crystal & space group & system & theory & remark & result & experiment \\
\hline
scandium indium copper oxide ScIn2Cu3O6 & C2/m & (010) surface plane, film thickness 14.8 Å & r2SCAN meta-GGA & - & mean distance to the nearest neighbour 1.898 Å; distance between the film's outermost nuclei 12.99 Å; shortest distance between two atoms 1.806 Å & - \\
Ga2SSe & P63mc & Se_Ga^× (next to 1 Ga and 3 Se), in-plane strain: -1.5% biaxial, plane: (0001), cell size: 32 atoms, μ_i = μ_i(pure element) & PET-OMat-S+D3(BJ) (machine-learned potential) & - & formation energy 2.22 eV & - \\
rutile VO2 & P42/mnm & (100) surface, 11.3 Å film & DFT (PBEsol) & - & surface energy 0.70 J/m2 & - \\
magnesium titanium oxide MgTiO3 & C2/m & (100) surface plane, film thickness 19.0 Å & DFT (PBE) & - & electron affinity 4.22 eV & - \\
pyrite-type FeTe2 & - & - & PET-OMat-S (machine-learned potential) & - & formation energy -0.15 eV/atom & FeTe2 (Pnnm): formation enthalpy = -17.2 kcal/mol (298 K) \\
NiAs-type NiTe & P63/mmc & - & DFT (PBEsol) & - & lattice constant a 3.972 Å; lattice constant c 5.180 Å; density 8.741 g/cm³; mean distance to the nearest neighbour 2.612 Å; shortest distance between two atoms 2.590 Å & a = 3.96, c = 5.37 Å (NiAs type (B8)), density = 8.5 g/cm³ (NiAs type, X-ray density, X-ray powder diffraction) \\
(001)-oriented cubic P2Si surface & - & film thickness 5.7 Å & DFT (PBE) & - & density of states within about 0.2 eV of the Fermi level 0.072 states/eV per atom & - \\
Cs4PBr & R-3m & (11-20) surface, 15.6 Å film & r2SCAN meta-GGA & doubtful: it includes the strain energy of another functional's geometry & surface energy 0.15 J/m2 & - \\